Relaxed structures from a DFT study of these cases:
- As on Ga's site with added H near the interface of Al2O3 on As-terminated In0.5Ga0.5As(001)
- As on Ga's site near the interface of Al2O3 on As-terminated In0.5Ga0.5As(001)

They can include metastable forms and reference structures, such as a clean host or a free molecule. Learned potentials proposed many of the starting structures, and made any amorphous part.

A periodic cell (Al58As57Ga23H4In24O81, charge +1, net moment 1 μB), relaxed in r2SCAN:
247
Lattice="11.849 0 0 0 11.7451 0 -0.5169 -0.4714 31.2563" pbc="T T T"
As 0.944 0.741 0.238
As 7.946 2.061 0.223
As 4.138 4.689 0.188
As 8.166 7.716 0.263
As 10.67 4.85 0.392
H 5.228 5.736 0.365
As 0.687 6.519 0.451
As 9.617 9.704 0.621
As 4.018 9.94 0.64
In 11.819 2.783 1.565
Ga 8.553 0.019 1.735
In 5.766 2.978 1.67
In 5.993 8.628 1.694
Ga 2.646 11.671 1.741
Ga 2.609 5.687 1.856
Ga 9.057 5.945 1.882
In 11.701 8.616 1.862
As 4.177 1.395 3.084
As 10.11 1.407 3.096
As 7.426 4.443 3.105
As 4.148 7.227 3.109
As 1.439 4.131 3.305
As 1.442 10.129 3.263
As 7.346 10.212 3.272
As 10.184 7.309 3.523
Ga 8.732 2.856 4.585
In 11.641 11.655 4.647
In 5.705 -0.059 4.679
Ga 2.893 2.794 4.72
In 5.76 5.78 4.657
Ga 2.846 8.68 4.684
In 11.761 5.671 4.792
Ga 8.735 8.786 4.811
As 1.47 1.32 6.118
As 7.376 1.395 6.084
As 4.17 10.163 6.145
As 10.071 4.247 6.159
As 4.22 4.286 6.164
As 1.499 7.22 6.163
As 7.337 7.259 6.155
As 10.121 10.221 6.218
Ga 8.729 -0.052 7.612
In -0.116 2.807 7.609
In 5.816 2.817 7.643
Ga 2.833 5.758 7.626
Ga 8.722 5.769 7.605
In -0.125 8.685 7.641
Ga 2.806 11.61 7.622
In 5.768 8.717 7.656
As 4.192 1.326 9.065
As 10.12 1.361 9.071
As 1.484 4.278 9.073
As 7.387 4.319 9.091
As 4.214 7.181 9.081
As 10.1 7.219 9.094
As 1.461 10.155 9.113
As 7.384 10.207 9.074
Ga 8.764 2.841 10.515
Ga 2.875 8.66 10.515
In -0.14 -0.093 10.566
In 5.805 -0.09 10.584
Ga 2.942 2.874 10.56
In 5.694 5.636 10.62
In 11.67 5.673 10.551
Ga 8.717 8.72 10.552
As 1.446 1.444 11.966
As 7.385 1.457 12.011
As 7.309 7.224 11.968
As 1.349 7.288 11.962
As 4.196 10.123 11.984
As 10.057 10.239 12.014
As 10.078 4.249 12.065
As 4.007 4.394 12.133
Ga 2.785 -0.109 13.322
In 5.731 2.937 13.42
Ga 8.646 5.761 13.427
Ga 8.756 0.038 13.476
In 5.781 8.693 13.519
In 11.6 8.753 13.509
In -0.131 2.827 13.567
As 1.82 6.529 14.295
As 4.192 1.273 14.755
As 1.431 10.286 14.834
As 9.962 7.179 14.89
As 7.42 10.295 14.878
As 7.288 4.422 15.022
As 4.027 7.211 15.018
As 10.143 1.393 15.13
As 1.36 4.234 15.249
Ga 8.769 8.811 16.321
In 5.655 -0.165 16.354
Ga 2.858 2.478 16.413
Ga 8.682 2.958 16.436
Ga 2.852 8.961 16.38
In -0.112 -0.201 16.612
In 5.529 5.685 16.611
In 11.464 5.815 16.564
As 0.739 8.013 17.549
As 6.552 7.995 17.505
H 8.449 0.348 17.715
As 7.338 1.382 17.748
As 2.109 0.591 17.794
As 4.574 3.492 17.799
As 10.617 9.506 17.939
As 4.702 9.69 17.926
As 9.942 4.488 18.266
H 1.034 7.768 19.017
Al 2.98 3.945 19.446
O 9.566 -0.255 19.748
O 1.377 4.654 19.751
O 6.847 5.882 19.819
Al -0.193 3.729 19.862
Al 6.893 7.822 19.909
O -0.021 1.941 19.967
Al 8.603 5.69 19.977
Al 1.564 1.047 20.097
Al 7.445 1.731 20.18
O 6.92 9.585 20.198
O 4.456 0.348 20.328
O 8.75 7.463 20.399
Al 10.38 1.031 20.497
O 9.114 2.317 20.52
Al 8.293 10.654 20.524
O 3.791 5.153 20.566
Al 5.566 10.792 20.563
O 2.719 2.501 20.677
O 6.081 2.786 20.705
Al 4.482 1.96 20.765
O 7.072 0.152 20.912
Al 5.447 5.731 20.879
Al 2.099 5.832 21.046
O 5.425 7.496 21.086
O 1.134 -0.138 21.286
O 2.603 7.507 21.419
O 11.122 3.848 21.589
O 8.715 4.939 21.604
O 0.356 6.379 21.609
Al 9.826 8.229 21.654
O -0.325 8.88 21.853
O 9.108 9.854 21.879
Al 9.315 3.305 22.012
Al 4.117 8.3 22.012
O 4.701 10.017 21.996
O 10.484 0.716 22.276
O 6.218 5.116 22.408
Al 1.054 7.834 22.412
Al 0.643 10.384 22.373
O 4.401 2.642 22.502
Al 6.165 3.314 22.459
O 1.958 4.746 22.503
O 7.777 2.531 22.641
Al 0.158 4.973 22.628
Al 2.688 3.176 22.715
Al 7.907 5.886 22.916
O 9.276 7.143 22.983
O 1.908 9.374 23.058
Al 9.729 10.834 23.211
Al 11.393 1.822 23.336
O 1.224 2.392 23.302
Al 4.777 10.953 23.557
O 5.875 0.72 23.743
O 10.08 2.975 23.671
O 4.083 7.695 23.72
O 11.403 10.719 23.822
O 8.456 -0.003 23.999
Al 7.458 1.453 24.004
O 3.516 0.488 24.107
O 1.215 7.267 24.116
O 7.081 7.046 24.222
O 6.101 3.127 24.313
O 11.423 5.144 24.317
Al 4.618 1.917 24.417
O 8.297 4.837 24.379
O 6.115 9.976 24.353
O 9.05 9.417 24.532
O 3.205 3.275 24.606
Al 8.802 7.696 24.617
Al 2.564 8.537 24.579
Al 5.385 7.165 24.773
Al 9.937 4.271 24.89
O 3.749 9.941 24.851
Al 7.698 10.42 24.942
O -0.057 1.39 25.026
Al 6.667 4.604 25.099
Al 1.514 2.376 25.195
O 5.109 5.46 25.263
Al 0.814 6.018 25.333
Al -0.138 -0.305 25.399
Al 3.004 -0.322 25.662
O 7.893 1.636 25.796
Al 3.599 4.588 25.791
O 2.484 5.882 25.944
O 9.562 6.938 25.954
Al 5.303 9.826 25.975
O 1.341 10.716 25.955
O 0.976 3.689 26.218
O 2.439 1.281 26.271
O 4.927 1.936 26.251
O 5.321 8.066 26.31
O 9.85 3.429 26.438
O 2.229 8.414 26.356
O 10.307 -0.001 26.48
Al 9.526 1.635 26.58
O 7.091 10.24 26.583
Al 6.546 2.297 26.741
O 6.811 4.061 26.745
O 0.296 6.656 26.926
O 4.399 11.083 26.877
Al 10.588 7.512 27.227
O 11.144 9.207 27.275
O 3.507 3.824 27.436
Al 1.13 9.527 27.362
Al 3.494 2.005 27.515
Al 2.149 6.939 27.48
Al 1.098 3.631 27.96
Al 5.212 7.58 28.034
Al 10.606 10.783 27.983
Al 7.668 9.996 28.246
Al 9.686 3.677 28.28
Al 6.753 4.803 28.34
O 3.837 6.496 28.259
O 9.373 1.9 28.357
O 6.885 1.987 28.41
O 6.589 6.539 28.421
O 8.369 8.441 28.373
O 0.44 11.092 28.399
O 1.836 2.103 28.602
Al 4.741 11.2 28.635
O 11.346 4.079 28.665
O 1.688 5.258 28.69
O 1.762 8.399 28.71
O 9.033 11.083 28.716
O 8.46 4.874 28.758
O 10.321 6.733 28.82
O 4.694 9.109 28.784
O 4.432 1.307 28.897
Al 3.619 4.851 28.959
O 6.528 11.146 29.009
Al 8.428 6.826 29.063
Al 7.997 0.784 29.186
O 5.417 4.06 29.208
O 2.953 10.998 29.163
Al 1.539 0.439 29.336
Al -0.09 5.716 29.301
Al 3.062 9.242 29.559
Al 5.661 2.318 29.684
H 9.511 9.414 30.441

A periodic cell (Al58As57Ga23H4In24O81), relaxed in r2SCAN:
247
Lattice="11.849 0 0 0 11.7451 0 -0.5169 -0.4714 31.2563" pbc="T T T"
As 0.927 0.742 0.219
As 7.944 2.079 0.243
As 4.132 4.711 0.199
As 8.115 7.745 0.253
As 10.649 4.837 0.395
H 5.241 5.735 0.395
As 0.67 6.508 0.495
As 3.464 9.356 0.633
As 9.599 9.705 0.637
In 11.803 2.761 1.563
In 5.786 8.724 1.558
Ga 2.644 11.47 1.602
Ga 8.521 0.009 1.746
In 5.716 2.944 1.684
Ga 2.621 5.719 1.901
Ga 9.003 5.941 1.853
In 11.686 8.614 1.887
As 4.102 1.306 3.007
As 10.083 1.391 3.108
As 7.385 4.42 3.106
As 4.182 7.191 3.182
As 7.251 10.177 3.205
As 1.413 4.123 3.296
As 1.391 10.136 3.304
As 10.13 7.286 3.511
Ga 8.686 2.835 4.573
In 5.652 11.667 4.637
Ga 2.847 2.73 4.667
In 5.717 5.721 4.692
Ga 2.8 8.638 4.675
In 11.585 11.626 4.67
In 11.714 5.649 4.782
Ga 8.646 8.753 4.765
As 1.419 1.312 6.116
As 7.32 1.364 6.075
As 4.122 10.153 6.134
As 4.172 4.2 6.159
As 10.01 4.234 6.159
As 1.453 7.183 6.173
As 7.284 7.229 6.164
As 10.032 10.183 6.196
Ga 8.662 -0.089 7.598
In 5.766 2.771 7.647
In 11.672 2.792 7.594
Ga 2.8 5.69 7.603
Ga 8.667 5.755 7.613
In 5.701 8.693 7.641
In 11.654 8.658 7.613
Ga 2.753 11.597 7.6
As 4.144 1.295 9.093
As 10.053 1.342 9.054
As 1.381 4.292 9.07
As 7.31 4.295 9.114
As 4.092 7.201 9.067
As 10.046 7.194 9.09
As 1.394 10.157 9.062
As 7.319 10.177 9.074
In 11.632 -0.141 10.526
Ga 2.721 2.776 10.481
Ga 8.743 2.835 10.515
Ga 2.642 8.603 10.537
Ga 8.687 8.703 10.532
In 5.745 -0.152 10.606
In -0.13 5.833 10.609
In 5.673 5.776 10.567
As 1.395 1.341 11.98
As 7.424 1.352 11.99
As 4.16 4.139 12.014
As 10.115 4.238 12.014
As 7.324 7.193 12.005
As 4.146 10.023 11.957
As 10.087 10.127 12.022
As 1.58 7.076 12.092
Ga 2.802 -0.194 13.315
Ga 8.673 5.667 13.414
In -0.107 8.566 13.351
Ga 8.789 -0.073 13.465
In 5.851 2.739 13.536
In -0.17 2.763 13.539
In 5.727 8.606 13.531
As 3.519 4.792 14.371
As 4.148 1.196 14.808
As 10.009 7.136 14.812
As 1.352 10.241 14.772
As 7.414 10.216 14.86
As 3.941 7.11 14.98
As 10.139 1.326 15.136
As 7.318 4.373 15.053
As 1.333 4.042 15.325
Ga 8.788 8.726 16.27
Ga 2.742 8.914 16.281
In 5.655 11.482 16.356
Ga 2.776 2.307 16.542
Ga 8.698 2.895 16.457
In 11.49 5.798 16.492
In 5.537 5.669 16.625
In -0.126 11.472 16.615
As 6.599 7.942 17.5
As 0.71 7.976 17.525
H 8.45 0.29 17.734
As 7.336 1.319 17.77
As 4.555 3.421 17.819
As 4.638 9.543 17.814
As 2.105 0.371 17.869
As 10.583 9.436 17.922
As 9.974 4.502 18.249
H 1.05 7.696 18.975
Al 2.999 3.968 19.453
O 9.63 -0.227 19.743
O 1.402 4.687 19.747
O 6.874 5.913 19.824
Al -0.168 3.764 19.863
Al 6.918 7.87 19.902
O 0.012 1.976 19.954
Al 8.627 5.723 19.975
Al 1.575 1.055 20.109
Al 7.492 1.753 20.198
O 6.938 9.652 20.166
O 4.573 0.388 20.294
O 8.768 7.501 20.404
Al 10.421 1.065 20.506
O 9.155 2.351 20.523
O 3.821 5.192 20.55
Al 8.355 10.679 20.508
O 2.731 2.503 20.649
Al 4.521 2.02 20.687
O 6.141 2.821 20.697
Al 5.668 10.872 20.672
Al 5.475 5.773 20.881
O 7.172 0.185 20.988
Al 2.131 5.866 21.039
O 5.457 7.544 21.084
O 1.136 -0.089 21.331
O 2.638 7.543 21.406
O 11.152 3.882 21.589
O 8.745 4.974 21.602
O 0.391 6.407 21.601
Al 9.853 8.255 21.661
O -0.299 8.908 21.85
O 9.134 9.879 21.879
Al 9.345 3.34 22.021
Al 4.146 8.345 22.01
O 4.744 10.065 22.02
O 10.502 0.754 22.285
O 6.243 5.15 22.404
Al 1.087 7.869 22.393
Al 0.653 10.414 22.394
O 4.426 2.684 22.46
Al 6.188 3.344 22.452
O 1.998 4.776 22.49
Al 0.197 5 22.63
O 7.808 2.57 22.651
Al 2.723 3.205 22.725
Al 7.929 5.915 22.92
O 9.298 7.173 22.989
O 1.943 9.411 23.039
Al 9.736 10.861 23.222
Al 11.42 1.855 23.341
O 1.245 2.443 23.303
Al 4.798 10.996 23.588
O 5.896 0.762 23.742
O 10.113 3.016 23.678
O 4.112 7.735 23.713
O 11.407 10.735 23.832
O 8.476 0.035 24.016
Al 7.479 1.494 24.014
O 3.538 0.532 24.115
O 1.244 7.307 24.089
O 7.099 7.08 24.22
O 6.117 3.164 24.304
O -0.397 5.184 24.315
Al 4.644 1.957 24.429
O 8.318 4.868 24.384
O 6.14 10.024 24.373
O 9.061 9.449 24.528
O 3.236 3.307 24.602
Al 8.818 7.728 24.623
Al 2.592 8.578 24.566
Al 5.404 7.197 24.779
Al 9.965 4.31 24.904
O 3.773 9.982 24.85
O -0.02 1.406 25.015
Al 7.722 10.459 24.966
Al 6.685 4.632 25.106
Al 1.535 2.401 25.203
O 5.126 5.491 25.261
Al 0.829 6.087 25.32
Al -0.127 -0.279 25.408
Al 3.026 -0.284 25.672
O 7.902 1.675 25.809
Al 3.613 4.622 25.8
O 2.49 5.909 25.934
O 1.364 10.746 25.935
O 9.581 6.97 25.955
Al 5.326 9.858 25.994
O 0.991 3.7 26.23
O 2.464 1.314 26.281
O 4.947 1.979 26.256
O 5.336 8.099 26.312
O 2.249 8.443 26.323
O 9.866 3.464 26.45
O 10.321 0.045 26.486
Al 9.531 1.674 26.604
O 7.116 10.263 26.6
Al 6.56 2.333 26.768
O 6.824 4.096 26.752
O 0.308 6.713 26.901
O 4.422 11.123 26.878
Al 10.597 7.551 27.241
O 11.154 9.252 27.261
Al 1.148 9.559 27.342
O 3.521 3.862 27.444
Al 3.507 2.043 27.535
Al 2.156 6.984 27.476
Al 1.112 3.665 27.971
Al 5.216 7.624 28.046
Al 10.631 10.824 27.994
O 3.846 6.531 28.246
Al 9.7 3.712 28.308
Al 6.764 4.852 28.346
Al 7.697 10.021 28.264
O 9.385 1.937 28.374
O 6.904 2.025 28.432
O 6.6 6.588 28.418
O 8.417 8.468 28.367
O 0.473 11.133 28.371
O 1.858 2.139 28.613
Al 4.757 11.225 28.646
O 11.363 4.109 28.679
O 1.692 5.301 28.693
O 1.779 8.447 28.661
O 9.055 11.118 28.724
O 8.472 4.918 28.758
O 10.352 6.76 28.832
O 4.71 9.164 28.778
O 4.46 1.345 28.898
Al 3.628 4.895 28.973
O 6.551 11.175 29.016
Al 8.449 6.863 29.095
Al 8.005 0.81 29.214
O 5.431 4.103 29.213
O 2.98 11.043 29.181
Al 1.557 0.466 29.348
Al -0.076 5.736 29.349
Al 3.065 9.28 29.584
Al 5.674 2.361 29.706
H 9.514 9.433 30.466

A periodic cell (Al58As57Ga23H4In24O81, charge +2), relaxed in HSE06:
247
Lattice="11.849 0 0 0 11.7451 0 -0.5169 -0.4714 31.2563" pbc="T T T"
As 0.917 0.719 0.232
As 4.157 4.723 0.226
As 7.965 2.069 0.263
As 8.12 7.743 0.28
As 10.653 4.832 0.411
H 5.26 5.752 0.424
As 0.663 6.493 0.506
As 3.459 9.328 0.65
As 9.597 9.691 0.659
In 5.799 8.729 1.543
In 11.809 2.751 1.555
Ga 2.656 11.464 1.594
In 5.721 2.939 1.675
Ga 8.525 0.001 1.753
Ga 2.625 5.722 1.905
Ga 9.008 5.934 1.865
In 11.698 8.608 1.873
As 4.113 1.304 3.008
As 10.093 1.388 3.113
As 7.384 4.408 3.109
As 4.197 7.202 3.18
As 7.248 10.171 3.214
As 1.41 4.114 3.296
As 1.396 10.13 3.296
As 10.146 7.289 3.511
Ga 8.689 2.831 4.565
In 11.592 11.614 4.65
In 5.657 11.668 4.628
Ga 2.848 2.719 4.658
In 5.723 5.722 4.674
Ga 2.812 8.644 4.66
In 11.715 5.643 4.76
Ga 8.657 8.754 4.754
As 1.42 1.284 6.124
As 7.319 1.362 6.077
As 4.175 4.206 6.145
As 4.128 10.165 6.144
As 10.018 4.236 6.158
As 1.451 7.185 6.152
As 7.295 7.225 6.159
As 10.047 10.184 6.197
Ga 8.67 -0.086 7.581
In 5.761 2.779 7.617
In 11.663 2.765 7.559
Ga 2.796 5.699 7.559
Ga 8.678 5.758 7.599
In 5.733 8.717 7.608
In 11.672 8.656 7.583
Ga 2.762 11.592 7.624
As 1.396 4.269 9.029
As 4.143 7.177 9.03
As 4.149 1.331 9.108
As 10.06 1.333 9.056
As 7.31 4.289 9.097
As 10.065 7.219 9.09
As 1.398 10.11 9.105
As 7.332 10.187 9.076
In 11.641 -0.139 10.521
Ga 2.709 2.798 10.491
Ga 8.71 2.812 10.491
In 11.603 5.647 10.504
In 5.726 5.798 10.541
Ga 2.838 8.64 10.492
Ga 8.697 8.722 10.532
In 5.763 -0.118 10.575
As 1.366 1.376 11.975
As 7.351 1.421 12.006
As 10.054 4.204 12.028
As 1.359 7.161 11.985
As 7.321 7.237 12.002
As 4.191 10.068 11.972
As 10.076 10.168 12.028
As 4.13 4.256 12.055
Ga 2.788 -0.153 13.27
Ga 8.651 5.701 13.39
Ga 8.762 0 13.466
In -0.197 2.783 13.542
As 2.686 5.697 13.485
In 5.788 8.692 13.538
In 11.62 8.659 13.522
In 5.829 2.835 13.606
As 4.158 1.222 14.758
As 1.384 10.272 14.761
As 4.025 7.139 14.935
As 9.948 7.137 14.858
As 7.408 10.299 14.891
As 10.119 1.376 15.147
As 1.369 4.261 15.108
As 7.34 4.422 15.066
Ga 2.768 8.922 16.246
Ga 8.758 8.781 16.289
In 5.632 -0.188 16.39
Ga 2.859 2.478 16.402
Ga 8.697 2.934 16.522
In 11.481 5.838 16.508
In -0.128 -0.227 16.574
In 5.54 5.68 16.588
As 0.713 8.018 17.486
As 6.549 7.964 17.472
As 2.09 0.546 17.722
As 4.587 3.523 17.728
H 8.425 0.325 17.759
As 7.313 1.359 17.815
As 4.625 9.571 17.783
As 10.605 9.491 17.892
As 10.007 4.497 18.255
H 1.06 7.742 18.931
Al 3.036 3.947 19.438
O 9.633 -0.223 19.737
O 1.434 4.664 19.751
O 6.883 5.918 19.808
O 0.013 1.966 19.94
Al -0.131 3.749 19.887
Al 6.915 7.861 19.898
Al 1.576 1.041 20.039
Al 8.634 5.729 19.987
O 6.95 9.646 20.147
O 4.582 0.32 20.312
Al 7.473 1.753 20.274
O 8.779 7.504 20.384
Al 10.423 1.067 20.513
O 2.787 2.435 20.476
O 9.15 2.354 20.525
O 3.841 5.166 20.544
Al 8.37 10.675 20.506
O 6.063 2.77 20.729
Al 5.697 10.842 20.727
Al 4.478 1.918 20.806
Al 5.485 5.765 20.875
O 7.184 0.162 21.015
Al 2.155 5.838 21.048
O 5.463 7.535 21.076
O 1.142 -0.134 21.24
O 2.657 7.517 21.408
O 11.169 3.872 21.602
O 8.748 4.97 21.604
O 0.415 6.385 21.597
Al 9.852 8.246 21.665
O -0.294 8.883 21.835
O 9.15 9.874 21.869
Al 9.348 3.336 22.028
Al 4.154 8.325 22.03
O 4.771 10.037 22.057
O 10.526 0.769 22.284
O 6.242 5.132 22.392
Al 1.101 7.855 22.385
Al 0.657 10.403 22.354
O 4.362 2.667 22.502
Al 6.156 3.333 22.471
O 2.011 4.776 22.514
O 7.788 2.558 22.627
Al 0.205 4.999 22.647
Al 2.737 3.267 22.925
Al 7.922 5.897 22.934
O 9.278 7.168 22.982
O 1.947 9.402 23.02
Al 9.734 10.833 23.236
Al 11.423 1.864 23.356
O 1.255 2.451 23.364
Al 4.8 10.979 23.623
O 5.895 0.762 23.733
O 10.106 3.018 23.682
O 4.116 7.721 23.727
O 11.417 10.727 23.808
O 8.48 0.027 24.016
Al 7.482 1.485 24.011
O 1.246 7.305 24.084
O 3.554 0.514 24.157
O 7.093 7.06 24.23
O 6.109 3.158 24.309
O -0.387 5.175 24.333
O 8.313 4.854 24.393
O 6.143 10.033 24.407
Al 4.656 1.927 24.484
O 9.053 9.444 24.514
Al 8.811 7.721 24.623
Al 2.586 8.574 24.567
O 3.254 3.307 24.685
Al 5.402 7.185 24.801
Al 9.966 4.305 24.917
O 3.774 9.962 24.869
O -0.035 1.381 25.023
Al 7.728 10.461 24.986
Al 6.682 4.621 25.126
Al 1.507 2.359 25.275
O 5.124 5.482 25.287
Al 0.819 6.117 25.333
Al -0.132 -0.31 25.402
Al 3.03 -0.311 25.703
O 7.903 1.665 25.806
Al 3.618 4.628 25.867
O 9.59 6.979 25.95
O 1.359 10.729 25.938
O 2.468 5.889 25.956
Al 5.337 9.841 26.023
O 2.472 1.285 26.317
O 4.961 1.959 26.289
O 0.981 3.653 26.288
O 5.343 8.084 26.333
O 2.23 8.424 26.319
O 10.322 0.028 26.489
O 9.863 3.451 26.456
Al 9.534 1.66 26.607
O 7.131 10.244 26.618
Al 6.574 2.319 26.787
O 6.821 4.083 26.769
O 0.3 6.709 26.925
O 4.426 11.097 26.901
Al 10.584 7.548 27.258
O 11.152 9.245 27.273
Al 1.141 9.541 27.348
O 3.528 3.845 27.485
Al 2.151 6.977 27.489
Al 3.511 2.026 27.57
Al 1.112 3.64 28.019
Al 10.641 10.818 28.001
Al 5.216 7.604 28.066
Al 9.7 3.697 28.313
O 3.842 6.511 28.255
Al 7.711 10.003 28.281
O 9.389 1.921 28.374
O 6.918 2.009 28.447
Al 6.765 4.834 28.368
O 6.598 6.569 28.447
O 8.423 8.448 28.385
O 0.483 11.114 28.382
O 1.873 2.118 28.65
O 11.358 4.09 28.707
O 1.69 5.279 28.726
O 1.791 8.439 28.663
O 9.068 11.102 28.738
Al 4.768 11.206 28.666
O 8.472 4.901 28.772
O 10.345 6.744 28.843
O 4.717 9.143 28.8
O 4.473 1.323 28.922
Al 3.623 4.884 29.001
O 6.565 11.157 29.031
Al 8.448 6.846 29.11
Al 8.015 0.79 29.22
O 5.44 4.083 29.243
O 2.996 11.028 29.211
Al 1.566 0.441 29.365
Al -0.082 5.724 29.352
Al 3.071 9.264 29.594
Al 5.688 2.342 29.713
H 9.485 9.436 30.485

A periodic cell (Al58As57Ga23H4In24O81, charge +1, net moment 1 μB), relaxed in HSE06:
247
Lattice="11.849 0 0 0 11.7451 0 -0.5169 -0.4714 31.2563" pbc="T T T"
As 0.928 0.741 0.232
As 7.961 2.083 0.245
As 4.165 4.737 0.212
As 8.129 7.758 0.276
As 10.674 4.86 0.405
H 5.268 5.768 0.392
As 0.682 6.523 0.494
As 3.471 9.352 0.647
As 9.609 9.707 0.646
In 5.809 8.747 1.545
In -0.024 2.777 1.555
Ga 2.67 11.489 1.595
Ga 8.538 0.022 1.743
In 5.734 2.962 1.674
Ga 2.643 5.749 1.895
Ga 9.023 5.955 1.862
In 11.712 8.634 1.871
As 4.129 1.328 3.005
As 10.106 1.409 3.101
As 7.402 4.429 3.105
As 4.213 7.221 3.176
As 7.265 10.194 3.203
As 1.433 4.144 3.285
As 1.41 10.155 3.294
As 10.165 7.31 3.505
In 5.679 -0.052 4.627
Ga 8.711 2.852 4.566
Ga 2.869 2.753 4.657
In 5.742 5.745 4.676
Ga 2.83 8.668 4.662
In 11.609 11.644 4.652
In 11.742 5.67 4.761
Ga 8.676 8.778 4.752
As 1.435 1.329 6.11
As 7.34 1.385 6.074
As 4.199 4.23 6.15
As 10.05 4.255 6.147
As 4.149 10.19 6.133
As 1.472 7.212 6.156
As 7.315 7.25 6.15
As 10.065 10.209 6.192
Ga 2.783 -0.108 7.601
Ga 8.692 -0.061 7.589
In 5.79 2.803 7.63
In 11.689 2.799 7.58
Ga 2.818 5.726 7.574
Ga 8.707 5.778 7.587
In 5.752 8.74 7.608
In 11.691 8.687 7.593
As 1.423 4.297 9.048
As 4.168 7.21 9.029
As 4.17 1.348 9.1
As 10.084 1.357 9.064
As 7.362 4.309 9.086
As 10.081 7.234 9.079
As 1.416 10.181 9.071
As 7.351 10.209 9.075
In 11.671 -0.099 10.544
Ga 2.767 2.832 10.51
Ga 8.75 2.841 10.519
In 11.644 5.71 10.526
In 5.765 5.807 10.522
Ga 2.839 8.708 10.456
Ga 8.721 8.739 10.532
In 5.786 -0.092 10.584
As 1.397 7.274 11.918
As 1.393 1.419 11.996
As 7.373 1.439 12.022
As 4.197 4.283 12.017
As 7.348 7.245 11.996
As 4.208 10.094 11.967
As 10.094 10.186 12.028
As 10.115 4.222 12.054
Ga 2.802 -0.135 13.281
As 2.627 5.667 13.427
Ga 8.673 5.704 13.397
Ga 8.76 -0.013 13.475
In -0.204 8.666 13.503
In 5.771 8.662 13.531
In -0.162 2.795 13.629
In 5.809 2.843 13.599
As 4.139 1.242 14.796
As 1.402 10.273 14.769
As 4.01 7.097 14.879
As 9.993 7.119 14.864
As 7.407 10.262 14.878
As 7.336 4.418 15.066
As 10.117 1.34 15.155
As 1.339 4.14 15.33
Ga 2.783 8.869 16.218
Ga 8.764 8.749 16.283
In 5.625 -0.223 16.363
Ga 2.788 2.402 16.501
Ga 8.688 2.912 16.503
In -0.11 -0.249 16.599
In 5.495 5.654 16.572
In 11.476 5.774 16.55
As 6.536 7.934 17.465
As 0.714 7.983 17.477
H 8.422 0.301 17.743
As 2.12 0.433 17.809
As 7.306 1.331 17.791
As 4.572 3.472 17.771
As 4.617 9.554 17.78
As 10.607 9.458 17.891
As 9.96 4.484 18.278
H 1.084 7.747 18.926
Al 3.012 3.94 19.452
O 9.616 -0.24 19.739
O 1.41 4.655 19.757
O 6.861 5.907 19.821
O 0 1.951 19.949
Al -0.16 3.737 19.88
Al 6.894 7.848 19.888
Al 8.611 5.714 19.99
Al 1.565 1.029 20.08
O 6.93 9.631 20.148
Al 7.466 1.733 20.233
O 4.562 0.332 20.31
O 8.757 7.49 20.393
Al 10.407 1.049 20.511
O 9.135 2.332 20.531
Al 8.348 10.661 20.503
O 2.756 2.454 20.57
O 3.819 5.163 20.557
O 6.084 2.77 20.724
Al 5.668 10.835 20.697
Al 4.487 1.939 20.775
Al 5.465 5.758 20.882
O 7.161 0.153 20.998
Al 2.131 5.834 21.049
O 5.441 7.527 21.079
O 1.121 -0.128 21.292
O 2.633 7.514 21.411
O 11.151 3.856 21.601
O 8.734 4.956 21.609
O 0.394 6.375 21.605
Al 9.831 8.238 21.665
O -0.315 8.874 21.849
O 9.129 9.867 21.873
Al 9.334 3.322 22.026
Al 4.134 8.321 22.023
O 4.747 10.035 22.043
O 10.501 0.745 22.287
O 6.231 5.126 22.4
Al 1.08 7.843 22.392
Al 0.636 10.39 22.376
O 4.385 2.655 22.496
Al 6.164 3.324 22.468
O 1.995 4.762 22.509
O 7.787 2.551 22.647
Al 0.193 4.98 22.643
Al 2.723 3.225 22.836
Al 7.914 5.888 22.931
O 9.262 7.16 22.985
O 1.928 9.39 23.03
Al 9.721 10.835 23.229
Al 11.414 1.845 23.343
O 1.242 2.434 23.333
Al 4.788 10.973 23.61
O 5.888 0.748 23.748
O 10.101 3 23.68
O 4.1 7.717 23.723
O 11.396 10.716 23.823
O 8.466 0.017 24.022
Al 7.472 1.477 24.018
O 3.54 0.509 24.141
O 1.233 7.292 24.09
O 7.08 7.041 24.239
O 6.104 3.152 24.313
O -0.401 5.165 24.328
O 8.309 4.847 24.39
O 6.126 10.012 24.394
Al 4.641 1.929 24.462
O 9.035 9.432 24.517
O 3.232 3.294 24.643
Al 8.798 7.709 24.625
Al 2.574 8.563 24.567
Al 5.385 7.177 24.795
Al 9.957 4.289 24.908
O 3.759 9.959 24.863
O -0.03 1.379 25.012
Al 7.709 10.446 24.975
Al 6.671 4.626 25.112
Al 1.514 2.367 25.239
O 5.105 5.473 25.274
Al 0.811 6.093 25.331
Al -0.138 -0.305 25.404
Al 3.019 -0.309 25.69
O 7.895 1.663 25.809
Al 3.597 4.612 25.835
O 1.351 10.73 25.942
O 2.465 5.889 25.95
O 9.577 6.975 25.955
Al 5.319 9.835 26.012
O 2.462 1.289 26.299
O 4.944 1.965 26.275
O 0.982 3.662 26.259
O 5.327 8.078 26.325
O 2.222 8.423 26.32
O 10.32 0.034 26.491
O 9.858 3.446 26.452
Al 9.522 1.659 26.609
O 7.111 10.24 26.609
Al 6.558 2.328 26.771
O 6.816 4.09 26.758
O 0.294 6.702 26.919
O 4.416 11.101 26.888
Al 10.581 7.544 27.252
O 11.144 9.242 27.271
Al 1.135 9.541 27.348
O 3.512 3.845 27.466
Al 2.144 6.973 27.483
Al 3.5 2.026 27.553
Al 1.109 3.645 27.993
Al 10.63 10.816 27.998
Al 5.207 7.605 28.06
Al 9.693 3.7 28.307
O 3.834 6.514 28.252
Al 7.695 10.006 28.271
O 9.378 1.925 28.375
O 6.904 2.01 28.43
Al 6.759 4.838 28.357
O 6.59 6.572 28.443
O 8.41 8.454 28.382
O 0.47 11.112 28.384
O 1.86 2.119 28.63
O 11.354 4.092 28.688
O 1.684 5.278 28.712
O 1.783 8.438 28.662
O 9.053 11.106 28.724
Al 4.757 11.21 28.653
O 8.465 4.902 28.767
O 10.339 6.745 28.838
O 4.709 9.146 28.788
O 4.46 1.327 28.91
Al 3.616 4.882 28.985
O 6.552 11.161 29.022
Al 8.442 6.851 29.107
Al 8.002 0.795 29.21
O 5.43 4.083 29.222
O 2.984 11.03 29.193
Al -0.089 5.722 29.348
Al 1.557 0.446 29.356
Al 3.065 9.268 29.588
Al 5.678 2.344 29.7
H 9.501 9.442 30.471
